Simulation summary

Crystal & Symmetry & Functional & D_calc [g/cc] & Formation energy with respect to competing phases [meV/atom] & Atomization energy per atom [eV atom⁻¹] \\
\hline
monoclinic CsFMoO3 & Cm & DFT (r2SCAN) & 4.82 & 2 & 5.06 \\